Computed values

With HSE06, we obtain for the (100) facet of MgBaAsF (P4/nmm) (8.7 Å thick film) an electron affinity χ of 2.16 eV.

With HISS, we obtain for the (101̄0) facet of CuAgF₆ (R3̄) (4.5 Å thick film) an electron affinity χ of 8.12 eV.

Calculations on the (112̄0) facet of AlAuS₂ (R3̄m) (12.3 Å thick film) with HSE06 yield an electron affinity χ of 3.82 eV.

Calculations on the (001) facet of monoclinic GeO₂ (7.0 Å thick film) with LDA yield an electron affinity χ of 5.72 eV.